Computed values

[LAK on r²SCAN geometries] amorphous In-Ga oxide (In:Ga = 3:1), In atom (bonded to 6 O; 3.68 Å from the defect) at an O vacancy holding two H (charge +2; as one H on metal and a hydroxyl; the missing O was bonded to 3 In and 1 Ga; nearest metals Ga at 2.0 Å, In at 2.1 Å, In at 2.2 Å, In at 2.4 Å and In at 3.6 Å) (remark: such values missed their lab check, which had only other elements; a learned potential made the glass): quadrupole coupling C_Q of ¹¹⁵In = 231 MHz
[LAK on r²SCAN geometries] amorphous indium-zinc oxide (5:1 In:Zn), In atom (neighbours O at 2.05, 2.05, 2.06 and 2.18 Å; nearest metal In at 3.16 Å; 2.43 Å from the defect) at an O vacancy (charge +2; the missing O was bonded to 4 In; nearest metals In at 2.4 Å, In at 2.4 Å, In at 2.5 Å, In at 2.6 Å and Zn at 3.7 Å) (remark: such values missed their lab check, which had only other elements; a learned potential made the glass): quadrupole coupling C_Q of ¹¹⁵In = 298 MHz, field-gradient asymmetry η = 0.16
[DFT (r2SCAN)] amorphous indium-zinc oxide (2:1 In:Zn), In atom (bonded to 5 O at 2.04 to 2.33 Å), quenched sample no. 3, free of defects (remark: such values missed their lab check, which had only other elements; a learned potential made the glass): quadrupole coupling C_Q of ¹¹⁵In = -240 MHz, field-gradient asymmetry η = 0.20
[HSE06 on r²SCAN geometries] amorphous phase of In-Ga-Zn-O with 3:1:1 cation stoichiometry, In atom (bonded to 6 O; 3.39 Å from the defect) at an O vacancy (charge 0; the missing O was bonded to 1 In and 2 Ga; nearest metals In at 1.5 Å, Ga at 1.6 Å, Ga at 2.4 Å, Zn at 2.7 Å and In at 3.4 Å) (remark: such values missed their lab check, which had only other elements; a learned potential made the glass): quadrupole coupling C_Q of ¹¹⁵In = 169 MHz
[LAK on r²SCAN geometries] amorphous indium-gallium oxide (2:1 In:Ga), In atom (bonded to 6 O; 3.43 Å from the defect) at an O vacancy holding two H (charge 0; as two H on metals; the missing O was bonded to 1 In and 2 Ga; nearest metals Ga at 2.0 Å, Ga at 2.1 Å, In at 2.4 Å, In at 2.9 Å and Ga at 3.6 Å) (remark: such values missed their lab check, which had only other elements; a learned potential made the glass): quadrupole coupling C_Q of ¹¹⁵In = 198 MHz